DFT results

| Compound | Space group | System | Theory | Remark | Result |
|---|---|---|---|---|---|
| orthorhombic Sr2Zn3O5 | Immm | - | rigid-ion Morse (force field) | - | atomic volume 12.8 A^3/atom |
| trigonal RbKNaSb | P-3m1 | (10-10) slab, 4.9 Å thick film | MS1 | doubtful: it includes the strain energy of another functional's geometry | surface energy per unit area 0.24 J/m^2 |
| rhombohedral Cr3GaHfSe8 | R3m | - | r2SCAN | - | largest on-site spin moment 3.014 Bohr magnetons |
| monoclinic RbK3Au2P2 | Pm | neutral gold-on-potassium antisite (site 3 of 3), pure-element reservoirs, 32-atom supercell | r2SCAN | - | formation energy 1.26 eV |
| orthorhombic Mg2PN3 | Cmc2_1 | substitutional indium impurity at the magnesium site, site fraction 1/16 | r2SCAN | - | unit-cell parameter a 9.776 Å; unit-cell parameter b 5.675 Å; unit cell dimension c 4.754 Å; average distance from the dopant site to its 4 nearest neighbors 2.321 Å; lattice volume change on a per-atom basis 1.937 % |
| monoclinic Sc5NO5 | C2/m | neutral scandium vacancy defect (site 3 of 3), 33-atom supercell | HSE06 | - | density of states N(E) averaged over approximately E_F ± 0.4 eV 0.170 states/eV per atom |
| tetragonal LaSnSe | I4/mmm | neutral selenium-on-tin antisite, pure-element reservoirs, 30-atom supercell | PBEsol | doubtful | formation energy -1.25 eV |
| Nb3WSi2C6 | P3m1 | Sn substituting for Si (site 1 of 2), 1 in 6 | r2SCAN | - | ΔE_sub 1.23 eV |